WC gives ZrNbP (Pnma) a density of states within about 0.4 eV of the Fermi level of 0.428 states/eV per atom.
WC predicts that SnSi2CGe2 (Imm2) has a density of states within about 0.2 eV of the Fermi level of 0.018 states/eV per atom.
LDA predicts that a (100)-oriented surface of strontium palladium phosphide SrPd2P2 (I4/mmm) (6.3 Å film) has a work function of 4.01 eV.
PBE predicts that a (11-20)-oriented surface of copper indium aluminum oxide Cu2InAlO4 (P-3m1) (4.7 Å film) has a surface energy of 0.85 J/m².